formula, space group, case, theory, remark, result
wurtzite ZnS doped with 41.7% Mg on the cation sites, -, "σ = 0, single SQS configuration, Zn28Mg20S48", DFT-PBEsol, not checked against measurements, electromechanical coupling kt² 1.8 %
amorphous MgSiO3, -, "one triplet O2 molecule, at one cell's bottleneck, in a ring of 3 Mg, 2 Si and 5 O atoms, centred 1.54 Å from the nearest atom of the undisturbed glass, closest contact O to Mg 1.97 Å", PBE0-D3(BJ) on r²SCAN+rVV10 geometries, "not checked against measurements; a learned potential made the glass; bonds of the glass change; the search can miss sites where the gas takes an electron or reacts; the gas is partly an ion, which semilocal DFT favours; a lower path may be missing", "barrier to permeation (highest point of the easiest path through the glass, relative to the free gas) 3.36 eV; barrier to diffusion (highest point of the easiest path through the glass, relative to the lowest site) 3.13 eV"
rutile-type GeO2(110) bearing 5.6 terminal F/nm² and 5.6 bridging F/nm² after fluorination, -, "etch step *GeF + *O + HF(g) + HF(g) → *GeF-F + *O-H + HF(g) (HF splitting its H-F bond over GeF and O, with a second HF as the proton's relay), 1.07 nm² slab model", rev-vdW-DF2//r²SCAN+rVV10, not checked against measurements; other bonds change too; sensitive to the slab's thickness, activation barrier (from the adsorbed state) 2.21 eV; transition-state energy (relative to the separated reactants) 1.57 eV; reverse barrier (from the adsorbed products) 0.62 eV
nickel (Ni), "Fm-3m, cubic", "free-standing (110) nanofilm (thickness 0.49 nm), thickness of 4 atomic planes", r²SCAN on rescaled PBEsol geometries, not checked against measurements, excess energy over the bulk crystal (0 K) 0.678 eV/atom; excess energy per nominal surface area (0 K) 2.54 J/m²
gas-phase dissociative electron attachment e⁻ + MgCpPh → MgPh⁻ + Cp, -, -, r²SCAN-D4//ωB97X-D3(BJ), not checked against measurements, thermochemical threshold energy at 0 K 2.44 eV
Mo on Ta(110)-supported pseudomorphic bilayer Ti (one adatom), -, -, transition-state theory on RPBE with PBEsol's prefactor, not checked against measurements; the added element's arrangement is assumed, rate per path of hopping in the easiest direction (25 °C) 1.7e+08 s⁻¹; rate per path of hopping in the easiest direction (100 °C) 1.3e+09 s⁻¹; rate per path of hopping in the easiest direction (250 °C) 1.3e+10 s⁻¹; rate per path of hopping in the easiest direction (400 °C) 4.7e+10 s⁻¹
α-cristobalite SiO2(101) with 4.9 single silanols per nm², -, "band of the Mo-Cl stretch of Cl bonded to Mo (one mode per cell) at the reacting site after the step O-MoCl3(OH)* + H2O → O-MoCl2(OH)2* + HCl (earlier: MoCl5 binds at O-H and loses Cl as HCl, then H2O replaces the grafted group's Cl with OH, releasing HCl), 1.6 nm² cell", rev-vdW-DF2, the product may have lower forms, mean length of the stretching bonds 2.278 Å
bare (-111) surface of monoclinic HfO2, -, "F atom (bonded to Cl) of intact adsorbed ClF3, surface concentration Γ = 0.76 nm⁻²", r²SCAN on r²SCAN+rVV10 geometries, "at best metastable, as a reacted form is lower; less sure, as electrons probably drifted into a level that the hole pulls down", "Bader charge of F (with the core hole, counting its charge) 0.09 e; adsorbate's gain of Bader electrons with the core hole (which overstates the charge transfer) 0.48"
Al7BN8, "Cm, monoclinic", "Ir replacing Al, chemically ordered alloy, 4b site, 4 N neighbors, mean bond length 1.90 Å", G0W0 from r²SCAN + r²SCAN relaxation energies, "spin-orbit coupling matters here, and is left out; less sure for a partly filled d or f shell; an unsure finite-size correction; the host's gap may be too narrow; not converged with the cell's size; not checked against measurements", transition level above valence band (+3/+2) 0.60 eV; transition level above valence band (-3/-4) 4.82 eV
tetragonal SrTiO3, I4/mcm, "Cr on Ti's site, charge -1, spin 3/2, about C1 symmetry", hybrid DFT (HSE06), some of the distortion may be the host's own; its structure isn't quite that of the measured centre, net spin on all the Cr atoms 2.76 electrons; net spin on all the O atoms 0.16 electrons; net spin on all the Sr atoms 0.01 electrons; net spin on all the Ti atoms 0.07 electrons
the intermediate in the aqueous cleavage of the Si-O bond of Si(CH3)(OH)2-OSiH3 (a cluster model of a low-k organosilicate) by water (helped by F⁻), -, "3 further explicit waters, etchant at 1 mol/L, associative path; at this point: adduct", ωB97M-V/SMD//B3LYP-D4, -, Si-O Wiberg bond order (bond to the leaving group) 0.51
"hydroxylated α-Al2O3(0001), with 15.3 bridging OH per nm²", -, "ordered monolayer of the aminosilane C15H35NOSi (O-H* + R-SiMe2(NMe2) → O-SiMe2R* + HNMe2, R = 11-hydroxyundecyl), 2.56 molecules per nm², 2 per cell", rev-vdW-DF2, not checked against measurements, "reaction energy per molecule (from the uncoated surface and the gas, negative if favourable) -1.12 eV; reaction energy per area (from the uncoated surface and the gas, negative if favourable) -2.9 eV/nm²"
"2H-WS2:Si (P63/mmc, [Si] = 7.7×10²⁰ cm⁻³, 2.08% of S sites)", -, "non-SOC calculation, bulk layered phase, ordered array of charge-neutral dopants, undoped lattice constants from r2SCAN+rVV10", LAK on r²SCAN+rVV10 geometries, not checked against measurements, shift of the conduction band edge on doping (aligned at the host's cores) 0.020 eV; spectral weight kept by the conduction band edge 96 %; share of the conduction band edge on Si 0.2 %
pristine bixbyite In2O3(111), -, "etch step Br2(g) → Br (on 1 O) + Br (on 2 In) (Br2 breaking its Br-Br bond), 1.78 nm² slab model", r²SCAN+rVV10, -, Br-Br distance at the transition state (a bond that the reaction breaks) 2.69 Å
cristobalite-like germanium diselenide, "I-42d, tetragonal", Pd replacing Ge, DD-RSH-CAM, -, "distance from the Pd atom to its nearest neighbour, Se (charge -1) 2.41 Å; displacement of the Pd atom from the lattice site (charge -1) 0.39 Å; distance from the Pd atom to its nearest neighbour, Se (charge -2) 2.45 Å; displacement of the Pd atom from the lattice site (charge -2) 0.03 Å; distance from the Pd atom to its nearest neighbour, Se (charge -3) 2.44 Å; displacement of the Pd atom from the lattice site (charge -3) 0.62 Å"
the gas-phase ion-pair formation e⁻ + PMe2(OtBu) → PMe(OtBu)⁺ + CH3⁻ + e⁻, -, -, CCSD(T)//ωB97X-D3(BJ), not checked against measurements, thermochemical threshold energy at 0 K 9.76 eV
4-atom Mn cluster on CH3-covered Si(111) with full coverage of one CH3 on each top-layer Si atom, -, no reaction with the surface, rev-vdW-DF2, the same calculation in r2SCAN+rVV10 missed its lab check; rests on an intact structure that is metastable against reacting with the surface; the program warned about an electronic state; its magnetic state differs between methods, energy of the heaped or upright form less the flat-lying form 0.00 eV
gallium(III) nitride (GaN), -, "pair made of P replacing N and a N monovacancy, charge -1, Cs symmetry, local vibrational mode: the highest of 3, mainly a stretch of Ga-P, in a phonon gap", PBEsol at r²SCAN's lattice, "its lab check passed, but had no case like this", harmonic wavenumber 440 cm-1
extra Mg atom in H-free amorphous silicon oxycarbide with 9% C, -, "charge 0 e, most stable site in each amorphous cell, cell-averaged", DFT (r2SCAN), this method missed its lab check; the glass is a bond-switching model, distance from Mg to its nearest atom 1.90 Å
NbCp adsorbed on Si-terminated NbSi2(10-12) precovered with 15.6 Si per nm², -, lateral cell area: 1.53 nm², rev-vdW-DF2, the layer is metastable, net Bader charge on the adsorbate 0.77 e; work function change on adsorption -0.28 eV; highest harmonic wavenumber of the adsorbate 3156 cm-1
"surface step Al(CH3CH(CH2)CH3)3* + CuI* → Al(CH3CH(CH2)CH3)3I* + Cu* at θ-CuAl2 (101), Al/Cu termination", -, -, rev-vdW-DF2, this method puts whole depositions too far uphill, reaction energy (each species adsorbed separately) 0.17 eV
In substituting for Ta in amorphous Ta50N32O18, -, site average, DFT (r2SCAN), not checked against measurements; a learned potential made the glass; some hops differ from the host atom's; sites were chosen for an easy hop of the host's atom, binding energy to a neighbouring Ta vacancy (positive if they attract) 0.36 eV; activation energy of the vacancy hop relative to Ta's own (barrier difference less binding) -0.97 eV
surface reaction NH3_ads → NH2_ads + H_ads on Mo(110) with 3.6 × 10¹⁴ cm⁻² of preadsorbed PF3, -, lateral cell area: 1.12 nm², optB88-vdW//rev-vdW-DF2, the same calculation in rev-vdW-DF2 missed its lab check on clean surfaces' barriers, "activation barrier from the adsorbed reactant 0.92 eV; reverse activation barrier from the separately adsorbed products 1.53 eV; energy of the transition state less that on the clean surface, both relative to the gas -0.24 eV"
gaseous Se(NH2)(NEt2), -, name: amido(diethylamido)selenium, G0W0@ωB97X-D3(BJ)//ωB97X-D3(BJ), -, "binding energy of occupied level 1 (counted from the highest, with levels of like energy grouped) 8.5 eV; binding energy of occupied level 2 (counted from the highest, with levels of like energy grouped) 8.8 eV; binding energy of occupied level 3 (counted from the highest, with levels of like energy grouped) 10.4 eV; binding energy of occupied level 4 (counted from the highest, with levels of like energy grouped) 11.6 eV; binding energy of occupied level 5 (counted from the highest, with levels of like energy grouped) 12.3 eV; binding energy of occupied level 6 (counted from the highest, with levels of like energy grouped) 12.5 eV"
gas-phase ion-pair formation e⁻ + MnCp(CO)2(NH3) → Mn(CO)2(NH3)⁺ + Cp⁻ + e⁻, -, -, ωB97M-V//ωB97X-D3(BJ), not checked against measurements, thermochemical threshold energy at 0 K 7.40 eV
amorphous Ga-Zn mixed oxide with a molar Ga-to-Zn ratio of 5:1, -, "O atom (bonded to 2 Ga and 1 Zn at 1.84 to 1.96 Å), quenched, defect-free, sample ID 5", DFT (r2SCAN), such values missed their lab check; a learned potential made the glass, quadrupole coupling C_Q of ¹⁷O 5.00 MHz; field-gradient asymmetry η 0.13
the gas-phase oxidative addition Co(CO)3 + Cl2 → CoCl2(CO)3, -, -, r²SCAN-D4//ωB97X-D3(BJ), the same calculation in ωB97M-V missed its lab check on transition metals' reaction enthalpies; the path may end in a higher isomer of the product, reaction enthalpy at 298 K -261.2 kJ/mol
indium gallium zinc oxide (ZnInGaO4), "R3m, rhombohedral", "As replacing O, 1 × 10²⁰ cm⁻³ defects of charge -1 on oxygen sites surrounded by 1 Ga and 3 Zn, ordered structural model, phonon scattering by carriers ignored", r²SCAN + T-matrix and Boltzmann transport, "this method missed its lab check on dopants that give free carriers; the defect's scattering is probably a little low; the change in the bonds probably reaches beyond the atoms calculated; the real, disordered material conducts heat much less well", lattice thermal conductivity at 300 K (perpendicular to c) 18.8 W/(m K); lattice thermal conductivity at 300 K (along c) 13.7 W/(m K)
Zn4SeS3, P-43m, "interstitial Cu, an ordered alloy", DFT (r2SCAN), -, "distance from the Cu atom to its nearest neighbour, S (charge -1) 2.28 Å"
S on N's site with added H near the interface of Si3N4 on the polar faces of GaN, -, "3.9 Å from the Si3N4/Ga-face GaN(0001) interface (interface 1), on the GaN side", DFT (r2SCAN), one site in one model; shallow levels aren't counted, stable charge with the Fermi level at the VBM of GaN 2 e; stable charge with the Fermi level at the CBM of GaN 0.00 e
amorphous In-Ga mixed oxide with a molar In-to-Ga ratio of 3:1, -, "In atom (bonded to 4 O; 3.96 Å from the defect) at an O vacancy with one H 3.2 Å away (charge -1; as H on metal; the missing O was bonded to 4 In; the metals nearest to the vacant site are In at 1.8 Å, In at 1.8 Å, In at 2.4 Å, In at 3.8 Å and In at 3.8 Å)", LAK on r²SCAN geometries, "such values missed their lab check, which had only other elements; a learned potential made the glass; metals trap two of the electrons, and in HSE06 such forms are almost never as stable as charge +1", quadrupole coupling C_Q of ¹¹⁵In 248 MHz
amorphous Ga-Zn mixed oxide with a molar Ga-to-Zn ratio of 2:1, -, "O atom (neighbours Ga at 1.93 Å (which has 4 O), Ga at 1.94 Å (4 O), Zn at 2.03 Å (4 O), Ga at 2.09 Å (5 O); 3.52 Å from the defect) at an O vacancy holding one H (charge +1; as H on metal; the missing O was bonded to 3 Ga; nearest metals Ga at 1.6 Å, Ga at 2.7 Å, Ga at 3.2 Å, Ga at 3.4 Å and Zn at 3.4 Å)", HSE06 on r²SCAN geometries, "such values missed their lab check; a learned potential made the glass; the sign means little, as η is near 1", quadrupole coupling C_Q of ¹⁷O -4.57 MHz; field-gradient asymmetry η 0.97